Zr4Pb3C3 (R-3m, #166) by r²SCAN -> net magnetic moment μ 0.00 μ_B/atom
Ti2Mn2Pd3Bi (P4/nmm, #129) by r²SCAN -> net magnetic moment μ 0.24 μ_B/atom